First-principles data

According to r2SCAN with spin-orbit coupling, IrAsSe (No. 29) has a r²SCAN single-axis weight of the spin polarisation at the bottom of the conduction band of 85 %, a conduction-band-edge spin splitting calculated with r²SCAN of 10 meV, a valence-band-edge spin splitting calculated with r²SCAN of 58 meV, a Rashba coupling strength α$_R$ at the bottom of the conduction band in r2SCAN of 0.23 eV Å and a valley splitting energy at the top of the valence band with the r2SCAN meta-GGA of 0.000 meV. According to r2SCAN+rVV10, Cl6 Cs1 Hg2 Sc1 (C2/m) has a frequency of the highest optical mode at q = 0 neglecting LO–TO splitting of 303 cm-1, a Raman shift of the strongest line from 120 to 400 cm⁻¹ of 155 cm-1, a dS/dΩ of the strongest Raman line within 120–400 cm⁻¹ of 447.0 10⁻⁹ per cm and steradian, a total Raman scattering efficiency in the 120–400 cm⁻¹ range (excluding LO modes) of 1371.9 10⁻⁹ per cm and steradian and an area of the strongest Raman peak at 120–400 cm⁻¹ normalized to the total area above 50 cm⁻¹ (LO phonons omitted) of 31 %. According to time-dependent LDA, LiS4Cl (C2) has a main EELS peak energy (TDDFT) of 18.7 eV. According to r2SCAN+rVV10, Bi$_8$La$_7$Ba (No. 166) has a net magnetization of 0.00 μB/atom. According to r2SCAN, CdSiO$_3$ (No. 148) has an enthalpy of formation of -2.21 eV atom⁻¹. When CdSiO3 (monoclinic, P21/c) is measured, the formation enthalpy is -1189 kJ/mol (298 K). At the HSE06 level, Mg$_2$BaS$_3$ (No. 9) shows a theoretical lowest direct bandgap of 3.67 eV. At the r2SCAN level, AlRu$_3$C (No. 221) shows a D$_{calc}$ of 8.95 g/cm3, an energy above the convex hull of competing phases of 195 meV per atom, an atomisation energy per atom of 6.11 eV atom⁻¹ and an electronic density of states at the Fermi level N(E$_F$) of 0.74 per eV per atom. According to r2SCAN, Ta$_{12}$HfO$_{29}$ (No. 119) has an enthalpy of formation of -2.99 eV atom⁻¹.